Calculations on La3TiO6 in P21/m with r2SCAN+U yield a largest atomic moment of 0.60 μB, a magnetisation of 0.00 T and a lead of parallel spins over the best other order of -51 meV per magnetic atom.